Compound; Space group; Case; Functional; Result
Pd2AuInSn; P3m1; -; optB88-vdW; formation energy -0.4 eV/atom
SnAgGe; F-43m; on the lattice of SnPtGe; PBEsol; density of states within about 0.2 eV of the Fermi level 0.518 states/eV per atom